Simulation summary

Task: estimate the vdW-DF3-opt1 result for MoTiW₂S₈ (space group P3m1).
Answer: density of states within about 0.4 eV of the Fermi energy 0.144 states/eV per atom

Q: What does HSE06 give for Cu₃Hg₃AgPt (space group Pmmm)?
A: The density of states within about 0.4 eV of the Fermi energy is 0.266 states/eV per atom.

Q: What does HSE06 give for a phosphorus dopant on a nitrogen site (site 2 of 2) in tetragonal Nb₄N₃ (1/15 substitution)?
A: The density of states within about 0.4 eV of the Fermi energy is 0.346 states/eV per atom.

Q: What does HSE12s give for a bismuth dopant on a silicon site in HfCo₂Si₂ (space group I4/mmm) (1/10 substitution)?
A: The density of states within about 0.4 eV of the Fermi energy is 0.285 states/eV per atom.

Q: What does OFR2 give for IrTiGe (space group Pnma)?
A: The density of states within about 0.4 eV of the Fermi energy is 0.668 states/eV per atom.

Q: What does rev-vdW-DF2 give for A15 PtNb₃ (space group Pm3̄n)?
A: The density of states within about 0.4 eV of the Fermi energy is 1.111 states/eV per atom.

Q: What does PBEsol give for a calcium dopant on an yttrium site in CuYP (space group I4₁md) (1/10 substitution)?
A: The density of states within about 0.4 eV of the Fermi energy is 0.410 states/eV per atom.

Q: What does HSE06 give for Ti substituting for Mo in WMoRuNi (space group Pmm2) (1 in 8)?
A: The density of states within about 0.4 eV of the Fermi energy is 0.615 states/eV per atom.

Q: What does r2SCAN give for Sn₉Cu₁₀Cd₂Au₃La₆ (space group C2) (two solute atoms near each other)?
A: The density of states within about 0.4 eV of the Fermi energy is 0.411 states/eV per atom.

Task: estimate the r2SCAN result for a selenium dopant on an oxygen site (site 3 of 3) in Ca₆O₅F (space group C2/m) (1/15 substitution).
Answer: density of states within about 0.4 eV of the Fermi energy 0.206 states/eV per atom

Q: What does LAK give for In₂Ca (space group P6₃/mmc)?
A: The density of states within about 0.4 eV of the Fermi energy is 0.160 states/eV per atom.

Q: What does HISS give for In substituting for Sb in Hf2Ti2BiSb (space group I4mm) (1 in 5)?
A: The density of states within about 0.4 eV of the Fermi energy is 0.450 states/eV per atom.

Task: estimate the LDA result for GaAu₂Y₃ (space group P4/mmm).
Answer: density of states within about 0.4 eV of the Fermi energy 0.681 states/eV per atom

Task: estimate the HISS result for InCuMg₄ (space group C2/c).
Answer: density of states within about 0.4 eV of the Fermi energy 0.294 states/eV per atom

Task: estimate the HSE06 result for Fe₂CuGe₂ (space group Pmma).
Answer: density of states within about 0.4 eV of the Fermi energy 0.281 states/eV per atom, spin polarization P close to the Fermi level -16.33 % and largest single-site spin moment (m_max) 2.727 μB

Q: What does r2SCAN+SOC give for AlCr₆P (space group Pm3̄)?
A: The density of states within about 0.4 eV of the Fermi energy is 0.652 states/eV per atom.

Q: What does HSE06 give for Pb substituting for V in A15 V3Pt (space group Pm-3n) (1 in 24) (remark: doubtful: the cell isn't fully relaxed)?
A: The density of states within about 0.4 eV of the Fermi energy is 0.675 states/eV per atom.

Q: What does PBEsol give for the neutral indium vacancy (site 1 of 3) in Sn₂In₅ (space group C2/m) (28 atoms per supercell)?
A: The density of states within about 0.4 eV of the Fermi energy is 0.468 states/eV per atom.

Task: estimate the HSE06 result for a neutral native germanium interstitial in Zn₄Rh₂GeSi (space group P6̄m2) (32 atoms per supercell) (remark: doubtful: the average over energy may be far from the value at the Fermi level itself, and can even change the other way).
Answer: density of states within about 0.4 eV of the Fermi energy 0.190 states/eV per atom

Task: estimate the PBEsol result for RuNi₂CaO₆ (space group R3) (remark: doubtful).
Answer: density of states within about 0.4 eV of the Fermi energy 0.584 states/eV per atom, spin polarization P close to the Fermi level 4.63 % and largest single-site spin moment (m_max) 1.131 μB

Task: estimate the PBEsol result for neutral interstitial hydrogen in AlSc₆Mg₅ (space group Cmmm) (36 atoms per supercell).
Answer: density of states within about 0.4 eV of the Fermi energy 0.927 states/eV per atom

Q: What does HSE06 give for a neutral Al vacancy (next to 8 Al, 2 Rh and 2 Ti) in TiRh2Al8 (space group Immm) (33-atom cell)?
A: The density of states within about 0.4 eV of the Fermi energy is 0.331 states/eV per atom.

Q: What does r2SCAN give for a neutral Ga-on-Cu antisite in Cu2MnGaSe4 (space group I-42m) (32-atom cell)?
A: The density of states within about 0.4 eV of the Fermi energy is 0.299 states/eV per atom, the spin polarization P close to the Fermi level is 55.78 %, the total magnetic moment per cell is 18 μB and the largest single-site spin moment (m_max) is 4.309 μB.

Task: estimate the HSE06 result for W₄C₃ (space group I4/mmm).
Answer: density of states within about 0.4 eV of the Fermi energy 0.320 states/eV per atom